{"formula": "ordered Ga₀.₂₅Al₀.₇₅P", "sg": "P4̄3m", "case": "Rh-for-Al substitution, an ordered alloy", "xc": "DD-RSH-CAM", "zero-phonon line (ZPL) for electron capture at q = 0 [eV]": 1.26, "Franck–Condon relaxation energy on electron trapping by the 0 charge state [eV]": 0.28, "mean phonon energy ħω for electron capture at q = 0 [meV]": 35, "lower-bound Huang-Rhys factor for capture of an electron by the defect with charge 0": 7.9, "classical activation energy for non-radiative electron capture by a centre of charge 0 [eV]": 0.86, "photoluminescence peak energy for radiative recombination of a conduction-band electron with the defect in charge state 0 [eV]": 0.98}
{"formula": "aqueous [Fe(C2H8N2)2(H2O)2]²⁺", "case": "octahedral, quintet, ligand bound by 4 amine N; ligand, in any protonation state: ethylenediamine", "xc": "B3LYP-D4/C-PCM with 12 explicit outer waters", "average bond distance between Fe and the amine N of the ligand [Å]": 2.213, "Fe–water bond distance (avg.) [Å]": 2.205, "number of solute–outer water hydrogen bonds with the solute as donor": 4, "number of H-bonds accepted from outer-shell waters": 2}
{"formula": "ordered Ga₀.₁₂₅Al₀.₈₇₅N", "sg": "Cm", "case": "Re-for-Ga substitution, an ordered alloy", "xc": "r2SCAN with HSE06 band edges", "minimum stable charge q_min [e]": -2}
{"formula": "unsupported ultrathin film of rutile-phase GeO₂ (P42/mnm) consisting of 6 cation planes parallel to (100)", "case": "2×2 cell, with 3 HF taken up on each face per 51 Å² cell", "xc": "r2SCAN+rVV10", "remark": "not checked against measurements", "surface stress component parallel to the 5.75 Å lattice vector (positive = tensile) [N/m]": 0.68, "in-plane surface stress normal to the 5.75 Å lattice vector (positive = tensile) [N/m]": -0.99, "absolute off-diagonal component of the surface stress tensor, with one axis along the 5.75 Å cell edge [N/m]": 0.20}
{"formula": "the reaction SiCl2* → SiCl* + Cl* on Co/Si-terminated CoSi2(110)", "xc": "RPBE//rev-vdW-DF2", "intrinsic activation energy of the surface step, from the adsorbed reactant [eV]": 0.35, "transition-state energy relative to the gas-phase reactant [eV]": -1.17}
{"formula": "hydroxylated α-Al2O3(0001), with 15.3 bridging OH per nm²", "case": "reaction O-H* + O-B(OH)2* → (O)2B(OH)* + H2O (condensation; following O-H* + BCl3 → O-BCl2* + HCl and then O-BCl2* + H2O → O-BCl(OH)* + HCl and then O-BCl(OH)* + H2O → O-B(OH)2* + HCl; the grafted B is bonded to one O of the surface), 1.37 nm² cell", "xc": "transition-state theory on rev-vdW-DF2//r2SCAN+rVV10", "remark": "not checked against measurements", "log10 of the barrier-crossing rate constant (k in s⁻¹) at 100 °C": -8.5, "log10 of the barrier-crossing rate constant (k in s⁻¹) at 200 °C": -4.1, "log10 of the barrier-crossing rate constant (k in s⁻¹) at 300 °C": -1.2, "log10 of the barrier-crossing rate constant (k in s⁻¹) at 400 °C": 0.9}
{"formula": "wurtzite ZnO", "case": "Mn-for-Zn substitution, charge 0, spin 5/2, about C3v symmetry, nucleus: Zn with 4 O at 1.97 to 1.98 Å, 3.23 Å from the atom with the most spin, mean of 9 alike", "xc": "r2SCAN on HSE06 geometries", "C_Q(⁶⁷Zn) [MHz]": 1.97, "spin-up minus spin-down electron count in the atom's Voronoi cell [electrons]": 0.005}
{"formula": "inward diffusion of H at the Rh(100) surface", "case": "the most weakly bound atom of an adsorbed layer of 15.5 H atoms/nm² (9 per cell), with the others left on the surface, from its most stable site on the surface to that up to 2.15 Å deep", "xc": "BEEF-vdW on rescaled rev-vdW-DF2 geometries", "remark": "not checked against measurements", "overall energy barrier without zero-point correction [eV]": 0.74}
{"formula": "hydroxyl-terminated beta-Ga₂O₃ (010) surface carrying 5.8 OH/nm² at terminal sites and 5.8 OH/nm² at bridging sites", "case": "O atom (in C2H5O; bonded to C, and to Ga of the surface; accepting an H bond from O) of the adsorbed product of the step OH* + EtOH → OEt* + H2O, coverage 0.73 per nm²", "xc": "PBEsol ΔSCF on r2SCAN+rVV10 geometries", "remark": "not checked against measurements; the product may have lower forms", "O 1s CLS vs. O bonded to H and C in gas-phase ethanol [eV]": -2.68}
{"formula": "Pd₂Si", "sg": "P6̄2m", "case": "Zr diffusion by exchange with a vacancy, on Pd's site, paired with a vacancy of Pd", "xc": "r2SCAN", "net atomic charge of Zr from Bader analysis, lowest-energy state [e]": 1.71, "Zr magnetic moment in the lowest-energy configuration [μ_B]": 0, "defect-induced volume change upon relaxation, lowest-energy state [Å^3]": 0.6, "shortest Zr-Si distance in the lowest-energy state [Å]": 2.81, "shortest Zr-Pd distance in the lowest-energy state [Å]": 2.82}
{"formula": "amorphous Ti48Si12N40", "case": "melt-quenched", "xc": "r2SCAN on PBEsol geometries", "remark": "a learned potential made the glass", "approximate titanium share of the summed partial densities of states at the Fermi energy [%]": 90, "approximate silicon share of the summed partial densities of states at the Fermi energy [%]": 3, "approximate nitrogen share of the summed partial densities of states at the Fermi energy [%]": 7}
{"formula": "aqueous cleavage of the Sn-O bond of Sn(OH)3-OGa(OH)2(H2O) (a cluster model of an oxide of In, Ga, Zn or Sn, such as IGZO or ITO) by water", "case": "3 further explicit waters, in pure water, hydrolysis", "xc": "LC-ωPBE-D3(BJ)/SMD//B3LYP-D4", "remark": "this method missed its lab check; includes the metal's uptake of water; the metal may hold too few waters; forms with a further bridge, which can be much lower, were left out", "ΔG(separated reactants → reactant complex) at 25 °C [kJ mol⁻¹]": -65.6, "ΔG(separated reactants → product complex) at 25 °C [kJ mol⁻¹]": -53.1}
{"formula": "the reactant complex of the gas-phase protolysis Ti(NH2)2Br2 + NH3 → Ti(NH2)3Br + HBr", "case": "singlet", "xc": "ωB97X-D3(BJ)", "ΔS(298 K, 1 bar) relative to separated reactants [J/(mol K)]": -151.9, "sum of Hirshfeld charges on the atoms of the first reactant [e]": -0.23}
{"formula": "NbP", "sg": "I4₁md", "case": "unsupported 1.09-nm-thick nanosheet with (112) faces, made, 10 atomic layers, unlike faces with the top one Nb-terminated, with 3.4 N atoms/nm² adsorbed in an ordered layer on the top face, 300 K, current along [11-1]", "xc": "RPBE on rescaled r2SCAN geometries", "remark": "not checked against measurements; functionals differ widely on its moments", "ballistic electrical conductance per unit width with a rigid -0.2 eV shift of the Fermi level [G₀/nm]": 1.54, "ballistic electrical conductance per unit width with a rigid -0.1 eV shift of the Fermi level [G₀/nm]": 1.73, "ballistic electrical conductance per unit width with a rigid +0.1 eV shift of the Fermi level [G₀/nm]": 2.80, "ballistic electrical conductance per unit width with a rigid +0.2 eV shift of the Fermi level [G₀/nm]": 3.35}
{"formula": "gaseous AsH(NEt2)2", "case": "name: bis(diethylamino)arsine", "xc": "G0W0@ωB97X-D3(BJ)//ωB97X-D3(BJ)", "binding energy of occupied level 7 counted down from the HOMO, degenerate levels counted once [eV]": 12.6, "binding energy of occupied level 8 counted down from the HOMO, degenerate levels counted once [eV]": 12.6, "binding energy of occupied level 9 counted down from the HOMO, degenerate levels counted once [eV]": 13.1, "binding energy of occupied level 10 counted down from the HOMO, degenerate levels counted once [eV]": 13.4, "binding energy of occupied level 11 counted down from the HOMO, degenerate levels counted once [eV]": 14.2, "binding energy of occupied level 12 counted down from the HOMO, degenerate levels counted once [eV]": 14.4}
{"formula": "amorphous InGaZnO4 with 6.9 OH per nm²", "case": "band of the bend of OH bonded to Si (one mode per cell) at the reacting site after the step O-SiH3* + H2O → O-SiH2(OH)* + H2 (earlier: SiH3(NiPr2) binds at O-H and loses NiPr2 as HNiPr2), 1.2 nm² cell", "xc": "r2SCAN+rVV10", "remark": "such values missed their lab check in r2SCAN+rVV10; one small patch, and a learned potential made the glass; the product may have lower forms", "harmonic frequency [cm-1]": 1213, "harmonic wavenumber after deuteration (H → D) [cm-1]": 881}
{"formula": "ordered In₀.₅Ga₀.₅As", "case": "In knock-on, CuAu-ordered zinc blende structure, bonded to 4 As, 144-atom cell at 0 K, kicked about 3° off [-1-1-1], 67° from pointing at a bonded neighbour, on a line that passes 2.1 Å from the As atom 4.3 Å ahead, one trajectory after a recoil of 9.09 eV", "xc": "RPBE on r2SCAN geometries", "remark": "not checked against measurements; may be off, as a trajectory didn't conserve energy well", "excess potential energy ΔE_pot over the pristine lattice at the trajectory's highest-energy snapshot [eV]": 6.19}
{"formula": "m-ZrO₂", "case": "Si-for-Zr substitution next to a Si-for-Zr substitution, charge -1, spin 1/2, about C1 symmetry, nucleus: Zr with 7 O at 2.07 to 2.26 Å, 3.37 Å from the atom with the most spin", "xc": "PBEsol on HSE06 geometries", "remark": "this charge is never the stable one", "spin-up minus spin-down electron count in the atom's Voronoi cell [electrons]": 0.112}
{"formula": "thermal ALD of NiAl on Al-terminated NiAl(100) from Ni(CH2CHCH2)Cp, then Al(N(CH3)2)3, then H2", "case": "doses: 10 Pa for 2 s then 100 Pa for 10 s then 100 Pa for 10 s, with 5 s purges", "xc": "a mean-field microkinetic model on r2SCAN+rVV10//rev-vdW-DF2 (worse than guessing on published processes)", "remark": "this model missed its lab check; growth from the precursor alone may be false; the precursor already loosens a ligand as it lands; the model has no sink for the precursor's carbon, so any that stays limits growth; no growth of NiAl, with solid C favoured; that may be false, as this functional puts deposition too far uphill; the co-reactant alone keeps depositing its own metal; not yet steady", "net Al deposition per ALD cycle at 300 °C [atoms/nm²]": 0.067, "net Ni deposition per ALD cycle at 300 °C [atoms/nm²]": 0.067}
{"formula": "amorphous indium-zinc oxide (1:3 In:Zn)", "case": "O atom (neighbours Zn at 1.92 Å (which has 4 O), Zn at 1.94 Å (4 O), In at 2.08 Å (5 O), Zn at 2.08 Å (4 O); 2.96 Å from the defect) at an O vacancy holding one H (charge +1; as H on metal; the missing O was bonded to 1 In and 3 Zn; nearest metals Zn at 1.8 Å, In at 2.1 Å, Zn at 2.5 Å, Zn at 2.6 Å and Zn at 2.9 Å)", "xc": "HSE06 ΔSCF on r2SCAN geometries", "remark": "not checked against measurements; a learned potential made the glass; without the cell's charged background, about 0.2 eV higher per unit of positive charge", "oxygen 1s core-level binding energy minus its mean value in the film without defects [eV]": 0.52}
{"formula": "bare Co(0001) surface", "case": "F atom (in F2S; bonded to S; one of 2 alike) of reacted SF4 (split into F2S (on Co) and 2 × F (on Co)), coverage 1.19 per nm²", "xc": "PBEsol ΔSCF on r2SCAN+rVV10 geometries", "remark": "its lab check passed, but had no case like this; other products may be lower", "F 1s binding energy (referenced to the Fermi level, calibrated to one measured line) [eV]": 684.43}
{"formula": "regular Si-Si bond with an added F atom near the SiO₂/relaxed Si₀.₂₅Ge₀.₇₅(001) interface", "case": "0.7 Å into the Si0.25Ge0.75 from interface 2", "xc": "r2SCAN", "remark": "one site in one model; one charge is only metastable; the passivant doesn't stay bonded at the defect; the defect moves or rebonds away from this site; the same calculation in HSE06 missed its lab check", "Fermi level position above the Si₀.₂₅Ge₀.₇₅ VBM where the stable charge state changes between +1 and -1 [eV]": -0.10, "Fermi level position above the Si₀.₂₅Ge₀.₇₅ VBM where the stable charge state changes between 0 and -1 [eV]": -0.29}
{"formula": "wurtzite CdS", "sg": "P6₃mc", "case": "Mn-for-Cd substitution", "xc": "DD-RSH-CAM", "nearest-neighbour distance d_NN of Mn (neighbour: S), charge 0 [Å]": 2.47, "Δr(Mn) from the lattice site, q = 0 [Å]": 0.01}
{"formula": "HfZrO4", "sg": "Pc", "case": "Al on Hf's site next to Ti on Hf's site, an ordered alloy, in its lowest form at each charge", "xc": "HSE06", "remark": "the supercell may bias an open shell's anisotropy; its two charges lie on unlike sites or axes; not checked against measurements", "ε(-1/-2) − E_VBM at ΔV/V = -1.5% (hydrostatic) [eV]": 4.042, "ε(-1/-2) − E_VBM at ΔV/V = +1.5% (hydrostatic) [eV]": 3.867, "ε(-1/-2) − E_VBM at -2% biaxial (001) strain [eV]": 4.096, "ε(-1/-2) − E_VBM at +2% biaxial (001) strain [eV]": 3.885, "Fermi level above E_V at which the stable charge state changes between -1 and -2, at -1% strain under uniaxial stress along [100] [eV]": 3.928, "Fermi level above E_V at which the stable charge state changes between -1 and -2, at +1% strain under uniaxial stress along [100] [eV]": 3.968}